First-principles data

DFT-r2SCAN gives HfZr2Rh6Ga3 (Immm) (remark: without LO-TO splitting) an ω_max(Γ) of 225 1/cm. DFT-PBEsol predicts that monoclinic LuCuSnS₃ (P2₁/m) has a calculated electronic band gap of 1.03 eV. DFT-r2SCAN gives cubic SrLaAgGe (F4̄3m) a formation enthalpy of -0.55 eV atom⁻¹. DFT-PBEsol predicts that tetragonal Ba₂ScLiO₄ (P4/mmm) has an elastic tensor component C13 of 32.51 GPa, an elastic tensor component C33 of 144.5 GPa, an elastic tensor component C44 of 5.88 GPa and a Voigt-Reuss-Hill Poisson ratio ν_VRH of 0.352. DFT (LDA) gives tetragonal K₂CsSbO₄ (I4̄) (remark: doubtful) a reciprocal of the direction-averaged inverse hole effective mass of 2.198 m_0. DFT-PBEsol gives MgCd2Hg3Te6 (P3m1) a lowest q = 0 optical phonon frequency ν_opt (minus sign if imaginary) of 14.67 1/cm, a mean κ_lat (T = 300 K) of 1.555 W/m-K, a κL (⊥ c, 300 K) of 1.792 W/m-K and an average lattice thermal conductivity of the isotopically pure crystal at 300 K of 1.564 W/m-K. DFT (LDA) gives tetragonal YRhPb (P4/nmm) a mean density of states in a window of roughly ±0.4 eV centred on EF of 0.744 states/eV per atom. PBEsol+D3 gives Rb4AuHCl2 (P2/m) a CBM effective mass of 0.46 m_0.